Computed values

Crystal; Space group; Theory; Remark; E_form [eV atom⁻¹]
Pb2HfTiO6; Pmm2; RPBE; doubtful: it includes the strain energy of another functional's geometry; -2.20